Calculated properties

Compound	Symmetry	Method	Remark	Mixing enthalpy with respect to I4̄2m Cs₂NaTaSe₄ and I4̄2m Cs₂NaTaTe₄ [meV per atom]
Cs₂NaTaTe₂Se₂	C2	HSE06	doubtful: it includes the strain energy of another functional's geometry	-3.369
Cs₂NaTaTeSe₃	Cm	HSE06	doubtful: it includes the strain energy of another functional's geometry	-3.112